According to DFT-r2SCAN, TaN (tantalum nitride) [I4<sub>1</sub>md, #109] (absolute temperature 600 K) has a median heat-carrier speed in the least thermally conductive direction of 2.1 km s⁻¹ and a median τ<sub>ph</sub> (heat carriers, lowest-κ direction) of 68 ps. At the DFT-r2SCAN level, ZnZrNb<sub>2</sub>O<sub>8</sub> [P2, #3] (absolute temperature 300 K) shows a median heat-carrier speed in the least thermally conductive direction of 1.9 km s⁻¹ and a median τ<sub>ph</sub> (heat carriers, lowest-κ direction) of 4.3 ps. At the DFT-r2SCAN level, Ruddlesden–Popper Nd<sub>2</sub>Ti<sub>2</sub>O<sub>5</sub>S<sub>2</sub> (absolute temperature 300 K) shows a median group velocity v<sub>g</sub> of the heat carriers in the direction of maximum thermal conductivity of 2.7 km s⁻¹ and a median relaxation time of heat-carrying phonons along the highest-κ direction of 4.3 ps. At the r2SCAN+U level, GeV2O6 [P-1] (at 300 K) shows a median group velocity v<sub>g</sub> of the heat carriers in the direction of maximum thermal conductivity of 3.6 km s⁻¹ and a median relaxation time of heat-carrying phonons along the highest-κ direction of 6.1 ps. At the r2SCAN+rVV10 level, CrSeS [P6<sub>3</sub>mc, #186] (absolute temperature 600 K) shows a median heat-carrier speed in the least thermally conductive direction of 1.2 km s⁻¹ and a median τ<sub>ph</sub> (heat carriers, lowest-κ direction) of 29 ps. At the r2SCAN+U level, Sr6Mn5O15 [R32] (at 300 K) shows a median heat-carrier speed in the least thermally conductive direction of 2.2 km s⁻¹ and a median τ<sub>ph</sub> (heat carriers, lowest-κ direction) of 5.4 ps. At the r2SCAN+rVV10 level, CuSbS<sub>3</sub> [R-3, #148] (absolute temperature 600 K) shows a median group velocity v<sub>g</sub> of the heat carriers in the direction of maximum thermal conductivity of 2.8 km s⁻¹ and a median relaxation time of heat-carrying phonons along the highest-κ direction of 17 ps. According to r2SCAN+U, MnV(PO<sub>4</sub>)<sub>2</sub>F<sub>2</sub> [P-1, #2] (absolute temperature 600 K) has a median group velocity v<sub>g</sub> of the heat carriers in the direction of maximum thermal conductivity of 2.7 km s⁻¹ and a median relaxation time of heat-carrying phonons along the highest-κ direction of 2.1 ps. At the r2SCAN+rVV10 level, Cs2NaScP2 [Ibam] (at 300 K) shows a median group velocity v<sub>g</sub> of the heat carriers in the direction of maximum thermal conductivity of 1.6 km s⁻¹ and a median relaxation time of heat-carrying phonons along the highest-κ direction of 6.3 ps. According to r2SCAN+rVV10, PbSb<sub>2</sub>Te<sub>4</sub> [R-3m, #166] (absolute temperature 300 K) has a median group velocity v<sub>g</sub> of the heat carriers in the direction of maximum thermal conductivity of 1.0 km s⁻¹ and a median relaxation time of heat-carrying phonons along the highest-κ direction of 6.5 ps. According to r2SCAN+U, CuMnO<sub>2</sub> [C2/m, #12] (absolute temperature 600 K) has a median heat-carrier speed in the least thermally conductive direction of 2.0 km s⁻¹ and a median τ<sub>ph</sub> (heat carriers, lowest-κ direction) of 10 ps. At the DFT-r2SCAN level, AgAsSeO<sub>6</sub> [P312, #149] (absolute temperature 300 K) shows a median heat-carrier speed in the least thermally conductive direction of 1.9 km s⁻¹ and a median τ<sub>ph</sub> (heat carriers, lowest-κ direction) of 5.0 ps. At the r2SCAN+rVV10 level, TmOI (thulium oxyiodide) [P4/nmm, #129] (absolute temperature 600 K) shows a median group velocity v<sub>g</sub> of the heat carriers in the direction of maximum thermal conductivity of 2.0 km s⁻¹ and a median relaxation time of heat-carrying phonons along the highest-κ direction of 2.5 ps. At the DFT-r2SCAN level, MgSiO3 post-perovskite [Cmcm] (at 600 K) shows a median heat-carrier speed in the least thermally conductive direction of 4.3 km s⁻¹ and a median τ<sub>ph</sub> (heat carriers, lowest-κ direction) of 1.9 ps. At the r2SCAN+U level, HfMoO4 [C2/m] (at 300 K) shows a median heat-carrier speed in the least thermally conductive direction of 2.7 km s⁻¹ and a median τ<sub>ph</sub> (heat carriers, lowest-κ direction) of 19 ps. According to DFT-r2SCAN, KMnP [P4/nmm, #129] (absolute temperature 300 K) has a median heat-carrier speed in the least thermally conductive direction of 1.2 km s⁻¹ and a median τ<sub>ph</sub> (heat carriers, lowest-κ direction) of 20 ps. According to r2SCAN+rVV10, Se<sub>2</sub>S [C2, #5] (absolute temperature 300 K) has a median group velocity v<sub>g</sub> of the heat carriers in the direction of maximum thermal conductivity of 1.9 km s⁻¹ and a median relaxation time of heat-carrying phonons along the highest-κ direction of 5.3 ps. At the r2SCAN+rVV10 level, Cs<sub>2</sub>UO<sub>2</sub>Se<sub>2</sub> [C2/m, #12] (absolute temperature 600 K) shows a median heat-carrier speed in the least thermally conductive direction of 1.0 km s⁻¹ and a median τ<sub>ph</sub> (heat carriers, lowest-κ direction) of 6.3 ps. At the r2SCAN+U+rVV10 level, CrBr<sub>2</sub> (chromium(II) bromide) [C2/m, #12] (absolute temperature 300 K) shows a median group velocity v<sub>g</sub> of the heat carriers in the direction of maximum thermal conductivity of 2.2 km s⁻¹ and a median relaxation time of heat-carrying phonons along the highest-κ direction of 8.7 ps. According to DFT-r2SCAN, SrGeTeO<sub>6</sub> [P312, #149] (absolute temperature 600 K) has a median group velocity v<sub>g</sub> of the heat carriers in the direction of maximum thermal conductivity of 2.5 km s⁻¹ and a median relaxation time of heat-carrying phonons along the highest-κ direction of 5.3 ps. At the DFT-r2SCAN level, BiAu3O6 [C2/m] (at 300 K) shows a median group velocity v<sub>g</sub> of the heat carriers in the direction of maximum thermal conductivity of 1.9 km s⁻¹ and a median relaxation time of heat-carrying phonons along the highest-κ direction of 5.6 ps. At the r2SCAN+rVV10 level, ZrCl<sub>3</sub> (zirconium trichloride) [C2/m, #12] (absolute temperature 300 K) shows a median group velocity v<sub>g</sub> of the heat carriers in the direction of maximum thermal conductivity of 1.9 km s⁻¹ and a median relaxation time of heat-carrying phonons along the highest-κ direction of 9.7 ps. According to DFT-r2SCAN, Li3Al(BO3)2 [P-1] (at 300 K) has a median heat-carrier speed in the least thermally conductive direction of 2.2 km s⁻¹ and a median τ<sub>ph</sub> (heat carriers, lowest-κ direction) of 8.6 ps. At the r2SCAN+rVV10 level, CaBi<sub>2</sub>Te<sub>4</sub> [R-3m, #166] (absolute temperature 300 K) shows a median heat-carrier speed in the least thermally conductive direction of 0.69 km s⁻¹ and a median τ<sub>ph</sub> (heat carriers, lowest-κ direction) of 43 ps.